Calculated properties

gas-phase dissociation Zr(MeCp) → Zr + MeCp by CCSD(T)//ωB97X-D3(BJ) (remark: not checked against measurements; a ground state's spin is unsure; an atom's spin-orbit lowering may be too small) => bond dissociation energy D_0 3.97 eV
gas-phase RuHCl3 fragmenting into RuCl3 and atomic hydrogen by r²SCAN-D4//ωB97X-D3(BJ) (remark: not checked against measurements; a ground state's spin is unsure) => bond dissociation energy D_0 2.30 eV